Computed values

## the reaction AlH2(N(CH3)2)* → AlH(N(CH3)2)* + H* on Al-terminated NiAl(100)
optB88-vdW//rev-vdW-DF2 results
remark: this method puts whole depositions too far uphill
reaction energy for separately adsorbed reactants and products: 0.05 eV